Calculated properties

Formula	Case	Theory	Remark	⁷¹Ga QCC (C_Q) [MHz]
amorphous InGaZnO4 with a low mass density of 5.24 g cm⁻³	Ga atom (bonded to 4 O at 1.81 to 1.86 Å), pristine, quenched model 4	LAK on r2SCAN geometries	such values missed their lab check; a learned potential made the glass	16.1